Simulation summary

crystal & symmetry & method & remark & result & lab value \\
\hline
HfZrSbN & P-6m2 & r2SCAN & - & ρab (phonon-limited, 300 K) 32.29 micro-ohm cm; phonon-induced electrical resistivity in the c direction at room temperature 26.82 micro-ohm cm; λep 0.460; mean free path of electrons at room temperature 6.386 nm & - \\
Mg2Cd3Se2Te3 & Imm2 & r²SCAN+D4 & - & computed minimum direct band gap 1.544 eV & - \\
Na₂HfWO₆ & R3̄ & TPSSh & - & computed energy gap 3.3 eV & - \\
PdCuAsSe & P4/nmm & r2SCAN & without LO-TO splitting & ω_max(Γ) 226 cm⁻¹ & - \\
HfZrGa & P63/mmc & BEEF-vdW & - & computed energy gap 0.0 eV & - \\
Fe4Si3Ge & Im-3m & TPSS & doubtful & density of electronic states g(E) within roughly 0.4 eV on either side of the Fermi level 0.430 states/eV per atom & - \\
HfTaAl & Ima2 & rev-vdW-DF2 & - & density of electronic states g(E) within roughly 0.2 eV on either side of the Fermi level 0.470 states/eV per atom & - \\
In₃GaAlSb₅ & Cm & PBEsol & - & formation energy per atom -0.1 eV per atom & - \\
2-manganese tetraphosphide & - & r²SCANh & - & computed energy gap 1.4 eV & MnP4 (monoclinic 8-layer (8L), C2/c): band gap = 0.28 eV (single crystal, thermal gap, twice the resistivity activation energy, resistivity vs temperature) \\
Cs₂K₃NaH₄Br₂ & Amm2 & r²SCAN+D4 & - & volume 32 Å3/atom & - \\
YAgAuIn & I4̄m2 & r2SCAN & - & ρ 10.09 g/cm^3; average nearest-neighbor distance ⟨dNN⟩ 3.006 Å; mean nearest-neighbour (NN) distance of silver for a coordination number of 8 3.006 Å; mean nearest-neighbour (NN) distance of gold for a coordination number of 8 3.006 Å & - \\
CaAg₂SiSTe₃ & Cm & AM05 & - & formation energy per atom -0.5 eV per atom & - \\